When Co6Zn2BN in #123 is calculated with HSE06, the maximum spin magnetic moment on a single atom is 1.568 Bohr magnetons.

We ran PBEsol on Li6TeO6 in R-3 (+2.4% biaxial strain in the (0001) plane) (remark: doubtful) and found that its directional harmonic mean hole mass ⟨1/mh*⟩⁻¹ is 6.391 m₀.

We ran PBEsol on MgSiP2 in I-42d (on the lattice of MgSiAs2) (remark: without LO-TO splitting) and found that its highest optical phonon frequency at Γ is 412 1/cm.

We ran HSE06 on BiSbTe3 in #12 (67% unlike-species pairs, C2/m ordering) (remark: doubtful: it includes the strain energy of another functional's geometry) and found that its energy per atom referenced to the C2/m-ordered phase with 56% unlike pairs is 1.936 meV/atom.